When the Al primary knock-on atom (PKA) in AlN in P6₃mc, no. 186 (wurtzite structure, bonded to 4 N, 192-atom cell at 0 K, kicked along [0.78 0.11 -0.89 -1], 52° from pointing at a bonded neighbour, on a line that passes 1.0 Å from the Al atom 4.2 Å ahead) is calculated with r²SCAN molecular dynamics (remark: not checked against measurements), the stored defect energy after relaxation (42.8 eV PKA) is 11.44 eV.
We ran PBE0-D3(BJ)//ωB97X-D3(BJ) on gaseous BiBr⁻ (doublet, anion of: bismuth monobromide) and found that its ΔEel(doublet → quartet) is 0.15 eV.
We ran PW6B95-D3(BJ)//ωB97X-D3(BJ) on the gas-phase ligand exchange Ti(N(CH3)2)3Cp + AlH3 → TiH(N(CH3)2)2Cp + AlH2(N(CH3)2) (remark: not checked against measurements) and found that its reaction enthalpy ΔHr (298 K) is -25.0 kJ/mol.
We ran RPBE//rev-vdW-DF2 on the reaction TaCl2* → TaCl* + Cl* on N-terminated ε-TaN(10-11) (remark: this method puts whole depositions too far uphill) and found that its reaction energy E_rxn, non-interacting separate adsorbates is -0.30 eV.
When the loss of one O atom from adsorbed RuO₃ to the Ru(0001) surface, leaving RuO₂* and O*, at an oxygen precoverage of 9.8 atoms per nm² (1.02 nm² cell) is calculated with harmonic transition-state theory on RPBE//rev-vdW-DF2 (remark: any barrier to entering the layer is left out), the common logarithm of the reaction probability per surface collision from the gas phase at 300 °C, layer blocking not included is 0.0.
We ran optB88-vdW//rev-vdW-DF2 on H₂ adsorbed on (111)-oriented, Al/Sc-terminated Al₃Sc after prior adsorption of 13.8 N atoms per nm² (1.16 nm² cell) (remark: the same calculation in rev-vdW-DF2 missed its lab check on clean surfaces; the surface itself rearranges; the layer rearranges into a lower form than its reference; the layer is metastable; it binds differently on the clean surface) and found that its E_ads − E_ads(clean surface), positive if weaker is 0.17 eV.
When gaseous IrHF2 (name: difluorohydridoiridium) is calculated with ωB97M-V without VV10//ωB97X-D3(BJ) (remark: not checked against measurements), the α_iso (static, electronic) is 5.62 Å³.
When MnP-type PdSn (r2SCAN structure, axes b < a < c) is calculated with r2SCAN meta-GGA, the G/A (ballistic) across (111) is 0.470 ×10¹⁵ S/m².
When the electron-impact fragmentation of SnF₂(NH₂)₂ gas into the anion SnF₂(NH₂)⁻ and the cation NH₂⁺ is calculated with CCSD(T)//ωB97X-D3(BJ) (remark: not checked against measurements), the thermodynamic threshold energy at 0 K is 11.03 eV.
We ran binary-encounter-Bethe (BEB) theory on Hartree-Fock orbitals with an ωB97M-V threshold on gaseous GaCl(OH2) (name: aquachlorogallium) (remark: not checked against measurements) and found that its kiz (Maxwellian, Te = 2 eV) is 3.1e-16 m³/s, its kiz (Maxwellian, Te = 3 eV) is 2.3e-15 m³/s, its kiz (Maxwellian, Te = 5 eV) is 1.4e-14 m³/s and its kiz (Maxwellian, Te = 10 eV) is 6.6e-14 m³/s.
When the gas-phase ion-pair formation e⁻ + InH(OEt) → InH⁻ + OEt⁺ (rearranged) + e⁻ is calculated with CCSD(T)//ωB97X-D3(BJ) (remark: not checked against measurements), the thermodynamic threshold energy at 0 K is 7.86 eV.
We ran transition-state theory on HSE06-D3(BJ)//r²SCAN+rVV10 on pinacolborane adsorbed on amorphous Si₃N₄, surface groups: 4.3 NH₂/nm² + 4.3 NH/nm² (1.16 nm² cell) (remark: not checked against measurements; one patch of a glass that a learned potential made; the slab has a lower form) and found that its Arrhenius desorption activation energy of the intact molecule at 250 °C is 0.91 eV, its log10[k_des,mol (s⁻¹)] at 150 °C is 7.5, its log10[k_des,mol (s⁻¹)] at 250 °C is 9.6, its log10[k_des,mol (s⁻¹)] at 350 °C is 11.0 and its log10[k_des,mol (s⁻¹)] at 450 °C is 12.0.
We ran DFT-LDA on polar orthorhombic (Pca21) ZrO2 with Ga on 6.25% of the cation sites and F on 3.12% of the anion sites (stress-free, one quasi-random Zr30Ga2O62F2 cell, uniform polarization reversal with the polar and spacer layers swapping roles) (remark: not checked against measurements) and found that its transition-state energy for polarization switching, relative to the initial polar state is 47.1 meV per formula unit, its energy difference between the reversed and initial states at fixed dopant positions is 36.8 meV per formula unit and its spontaneous polarisation along c, taken as half the switched charge is 49.4 μC cm⁻².
When the reaction O-H* + Mo(NtBu)2(NMe2)2 → O-Mo(NtBu)2(NMe2)* + HNMe2 (Mo(NtBu)2(NMe2)2 = bis(tert-butylimido)bis(dimethylamido)molybdenum) at a full inhibitor layer of bis(dimethylamino)dimethylsilane (bound by SiMe2(NMe2)2 + H* → SiC4H12N* + C2H7N; 1.8 per nm²) on amorphous Al2O3 with 7.2 OH per nm² (1.11 nm² cell) is calculated with r²SCAN+rVV10 (remark: not checked against measurements; one patch of a glass that a learned potential made; the slab has a lower form), the reaction energy from the separated reactants to the adsorbed products is -0.08 eV.
When a vacuum-separated Hf₀.₅Zr₀.₅O₂ (101) slab containing 5 cation planes and constructed from the tetragonal structure (space group P42/nmc) (indexed on a 3.6 × 3.6 × 5.2 Å cell, Hf and Zr in alternate planes, at +3% biaxial strain, bare) is calculated with r²SCAN+rVV10 (remark: not checked against measurements; it may have no barrier to the lower form; only metastable), the CN_eff (cation layer 1 from the polarization's positive face) is 5.5, the CN_eff (cation layer 2 from the polarization's positive face) is 6.4, the CN_eff (cation layer 3 from the polarization's positive face) is 6.2, the CN_eff (cation layer 4 from the polarization's positive face) is 6.4 and the CN_eff (cation layer 5 from the polarization's positive face) is 5.4.
When gaseous SiMe3(StBu) (name: (tert-butanethiolato)trimethylsilane) is calculated with ωB97X-D3(BJ), the ZPE is 6.453 eV.
We ran rev-vdW-DF2 on Si-terminated NbSi₂(101̄2) with one Nb atom 1.2 Å below the surface replaced by S (S relaxes off the site) (remark: metastable, as the impurity lies lower away from the site) and found that its h_S above the clean-surface top atomic plane is 0.13 angstrom, its Δr(S) relative to the lattice site is 1.85 angstrom, its S–Si NN distance is 2.20 angstrom, its S–Nb NN distance is 2.63 angstrom, its Bader effective charge of S is -0.95 e and its Δr_max (host atoms) is 1.15 angstrom.
When fluorinated cubic bixbyite In₂O₃(111), with 3.4 bridging F per nm², after replacing 1.7 O per nm² by 2 F each (1.78 nm² cell) is calculated with HSE06//r²SCAN+rVV10, the vacuum level shift relative to the unmodified surface, referenced to the electrostatic potential deep in the slab is 0.25 eV.
When the Ar interstitial in diamond-cubic Ge in Fd3̄m, no. 227 is calculated with HSE06 hybrid DFT (remark: a lower state may be missing; this method missed its lab check), the sole stable charge state is 0.00 e.
When the gas-phase dissociative electron attachment e⁻ + SiMeCl → SiCl⁻ + CH3 is calculated with PBE0-D3(BJ)//ωB97X-D3(BJ) (remark: not checked against measurements), the thermodynamic threshold energy at 0 K is 1.74 eV.
When CH₃O adsorbed on the Rh(111) surface precovered with 6.0 × 10^14 Cl atoms/cm² (1.01 nm² cell) is calculated with rev-vdW-DF2 (remark: this method missed its lab check on clean surfaces), the ΔE_form with CH₄, H₂O and H₂ gases as the energy reference is 1.26 eV and the E_ads − E_ads(clean surface), positive if weaker is 0.42 eV.
When an In vacancy in zinc-blende InP in F4̄3m, no. 216 (charge -2, spin 1/2, about C3v symmetry, nucleus: In with 4 P at 2.56 Å, 4.79 Å from the atom with the most spin, mean of 3 alike) is calculated with HSE06 hybrid DFT, the Voronoi atomic spin population ρ is -0.001 electrons, the s-orbital spin population in the atom's PAW sphere is -0.001 electrons, the atomic p spin population ρp (PAW sphere) is -0.002 electrons and the d-projected spin magnetization within the atom's PAW sphere is 0.001 electrons.
When TiH₃(SH)⁻(g) → TiH₂(SH)(g) + H⁻(g) is calculated with ωB97M-V//ωB97X-D3(BJ) (remark: not checked against measurements), the dissociation energy at 0 K is 3.50 eV.
When a free-standing (010) slab of antipolar orthorhombic (Pbca) ZrO₂ with 6 cation layers (indexed on a 10.1 × 5.3 × 5.1 Å cell, at +1.5% biaxial strain, bare) is calculated with PBEsol on r²SCAN+rVV10 geometries (remark: not checked against measurements), the E_surf (mean of both faces, relative to the equally strained crystal) is 1.4 J/m2, the energy with respect to strain-free monoclinic bulk (P21/c) is 460.6 meV per cation, the E_bulk(parent crystal, same strain) − E_bulk(monoclinic P21/c, unstrained) is 64.6 meV per cation and the vacuum-level difference ΔE_vac between the two sides (absolute value) is 0.00 eV.